Calculated properties

We ran r2SCAN on B at a (101̄2)[12̄10] STGB in hcp Ru (interstitial, 2.92 solute atoms per nm²) and found that its shortest B-Ru contact is 2.02 Å, its Bader charge qB of the B impurity is -0.09 e and its additional expansion perpendicular to the boundary plane vs. the clean boundary is 0.18 Å.